[r²SCAN ΔSCF on r²SCAN+rVV10 geometries] bare monoclinic HfO2(-111), Si atom (in Br3Si; bonded to 3 Br, and to O of the surface) of reacted SiBr4 (split into Br3Si (on Hf and O) and Br (on Hf)), coverage 0.76 per nm² (remark: not checked against measurements; other products may be lower): EB(Si 2p3/2) − EB(Si 2p3/2 of Si bonded to 4 Br in gas-phase SiBr4) = -0.95 eV, initial-state component of the Si 2p3/2 binding energy shift with respect to Si coordinated by 4 Br atoms in gaseous SiBr4 = -0.10 eV, final-state relaxation contribution to the Si 2p3/2 chemical shift from silicon bonded to 4 bromine atoms in the free SiBr4 molecule = -0.85 eV
[RPBE ΔSCF on r²SCAN+rVV10 geometries] Ru(0001) (clean surface), Si atom (bonded to 3 O and C) of intact adsorbed (3-aminopropyl)triethoxysilane, θ = 0.63 nm⁻² (remark: not checked against measurements): core-level Si 2p3/2 binding-energy shift (relative to Si bonded to 3 O and C in gaseous APTES, after adding the adsorbate-free surface's work function) = 0.74 eV
[HSE06 ΔSCF on r²SCAN+rVV10 geometries] (0001) surface of β-Si3N4 with NH2 and NH coverages of 6.0 and 6.0 nm⁻², Si atom (in a molecule with no bond to the surface; bonded to 4 O) of intact adsorbed Si(OEt)4, θ = 0.67 nm⁻² (remark: not checked against measurements): core-level Si 2p3/2 binding-energy shift (relative to Si bonded to 4 O in gaseous Si(OEt)4) = -0.61 eV
[RPBE ΔSCF on r²SCAN+rVV10 geometries] Cu(111) (clean surface), Si atom (bonded to 2 H and 2 N, and to 2 Cu of the surface) of intact adsorbed SiH2(NMe2)2, θ = 1.14 nm⁻² (remark: not checked against measurements): core-level Si 2p3/2 binding-energy shift (relative to Si bonded to 2 H and 2 N in gaseous SiH2(NMe2)2, after adding the adsorbate-free surface's work function) = -0.85 eV
[PBEsol ΔSCF on r²SCAN+rVV10 geometries] SiO2(101) (α-cristobalite, single SiOH: 4.9 nm⁻²), Si atom (in C4H12NO3Si; bonded to H, O and N, and to O of the surface) of the adsorbed product of the step O-SiH2(NHtBu)* + O3 → O-SiH(NHtBu)(OOOH)* (earlier: SiH2(NHtBu)2 binds at O-H and loses NHtBu as tBuNH2), θ = 0.61 nm⁻² (remark: not checked against measurements; the product may have lower forms): core-level Si 2p3/2 binding-energy shift (relative to Si bonded to 2 H and 2 N in gaseous SiH2(NHtBu)2) = 1.48 eV
[PBEsol ΔSCF on r²SCAN+rVV10 geometries] amorphous Al2O3 with 7.2 F atoms/nm², Si atom (bonded to H and 3 Cl) of intact adsorbed SiHCl3, θ = 0.90 nm⁻² (remark: not checked against measurements; one small patch, and a learned potential made the glass; the surface is metastable, as it has a lower form; at best metastable, as a reacted form is lower): Si 2p3/2 core-electron binding energy shift (ΔCEBE) from Si attached to H and 3 Cl in gaseous SiHCl3 = 0.04 eV
[PBEsol ΔSCF on r²SCAN+rVV10 geometries] Ir(111) (clean surface), Si atom (in SiH; bonded to H, and to 3 Ir of the surface) of the adsorbed product of the step SiH3* → SiH2* + H* (earlier: SiH4 dissociates at its bond to H), θ = 0.98 nm⁻² (remark: not checked against measurements; one H had left the Si atom beforehand, which the equation doesn't show; the product may have lower forms): work-function-corrected Si 2p3/2 binding energy shift vs. Si with 4 bonded H neighbours in SiH4 vapour (Φ of the adsorbate-free surface added) = -1.74 eV